Computed values

vdW-DF run on monoclinic La₂Cu₂ZnSn (space group Pc) finished: DOS within ~0.4 eV of EF = 0.738 states/eV per atom
r2SCAN run on monoclinic As (space group C2/m) finished: DOS within ~0.4 eV of EF = 0.346 states/eV per atom
PBEsol run on Ti4W3IrSi8 (space group Pm), at 8 GPa finished: DOS within ~0.4 eV of EF = 0.601 states/eV per atom
PBE run on orthorhombic CoNi₂B₃ (space group Amm2), under biaxial strain of +3% in the (001) plane, other dimensions fixed finished: DOS within ~0.4 eV of EF = 0.440 states/eV per atom, strain-induced change in total energy = 24.70 meV atom⁻¹, average of the two in-plane principal stresses (tension taken as positive) = 15.31 GPa